Computed values

| formula | case | theory | remark | E_rel w.r.t. AcBbA BcCaB stacking [meV per unit cell] | distance from the top atomic plane of the lower layer to the bottom atomic plane of the upper layer [Å] |
|---|---|---|---|---|---|
| bilayer of α-In2Se3-type Al2Te3 (fourfold side down) on α-In2Se3-type Al2Te3 (fourfold side up) midway between AcBbA BcCaB and AcBbA CaAbC stacking | stacking written from the bottom layer up, anion sites capitalized | optB86b-vdW | not checked against measurements; sensitive to the choice of valence shells | 19.49 | 3.621 |